| formula | case | theory | remark | result |
|---|---|---|---|---|
| a Ge dangling bond (backed by two Si and one Ge) with added SH near the interface of SiO2 on relaxed Si0.25Ge0.75(001) | 1.4 Å into the Si0.25Ge0.75 from interface 1 | DFT-HSE06 | one site in one model; the site was built around H, so may be tight; a lower structure may be missing; its depth differs with its charge; not checked against measurements | binding energy with respect to a gas-phase SH radical, positive when bound, with charge q = 0 before and after 1.97 eV; binding energy of SH (positive for bound) referenced to the free SH radical, E_F at the valence-band maximum of Si0.25Ge0.75 1.97 eV; E_b relative to an isolated SH radical (positive if bound), E_F at midgap of Si0.25Ge0.75 1.97 eV; binding energy of SH (positive for bound) referenced to the free SH radical, E_F at the conduction-band minimum of Si0.25Ge0.75 1.65 eV |
| a Ga dangling bond (backed by three N) with added SH near the interface of SiO2 on the polar faces of Al0.25Ga0.75N | 0.6 Å into the Al0.25Ga0.75N from interface 1, the metal face, (0001), of Al0.25Ga0.75N against SiO2 | DFT-HSE06 | one site in one model; the site was built around H, so may be tight; a lower structure may be missing; the passivant also bonds to other atoms; the passivant doesn't stay bonded at the defect; the defect moves or rebonds away from this site; not checked against measurements | binding energy of SH (positive for bound) referenced to the free SH radical, E_F at the valence-band maximum of Al0.25Ga0.75N 1.92 eV |